First-principles data

AgGeBO4 in #82 by r²SCAN shifted to the HSE06 gap -> onset of direct absorption at 1 per μm 4.47 eV, calculated onset above band gap 0.85 eV, onset of direct absorption at 10 per μm 6.02 eV, direct absorption at 589 nm 0.00 per μm, efficiency of an ideal solar cell 0.5 μm thick by direct absorption 0.0 %
C12H14N6O in #9 by r²SCAN+rVV10 shifted to the HSE06 gap -> onset of direct absorption at 1 per μm 5.74 eV, calculated onset above band gap 0.00 eV, onset of direct absorption at 10 per μm 5.94 eV, direct absorption at 589 nm 0.00 per μm, efficiency of an ideal solar cell 0.5 μm thick by direct absorption 0.0 %
barium ferroniobate in #164 by r²SCAN+U shifted to the HSE06 gap -> onset of direct absorption at 1 per μm 3.40 eV, calculated onset above band gap 0.40 eV, onset of direct absorption at 10 per μm 3.94 eV, direct absorption at 589 nm 0.00 per μm, efficiency of an ideal solar cell 0.5 μm thick by direct absorption 1.8 %
MnGeF4 in #15 by r²SCAN+U shifted to the HSE06 gap -> onset of direct absorption at 1 per μm 4.58 eV, calculated onset above band gap 0.24 eV, onset of direct absorption at 10 per μm 5.93 eV, direct absorption at 589 nm 0.00 per μm, efficiency of an ideal solar cell 0.5 μm thick by direct absorption 0.0 %